Calculated properties

reaction Ru(acac)2(CO)2(g) + 9 O2(g) → Ru(s) + 12 CO2(g) + 7 H2(g), acac: acetylacetonate
functional: CCSD(T) with measured sublimation enthalpies
enthalpy of reaction at 298 K: -37.71 eV

reaction Mo(CH2CHCH2)Cp(CO)2(g) + 3 CH3OH(g) → Mo(s) + 8/3 CH3CHCH2(g) + 3 HCHO(g) + 2 CO(g)
functional: ωB97M-V with measured sublimation enthalpies
remark: this method missed its lab check
enthalpy of reaction at 298 K: 2.16 eV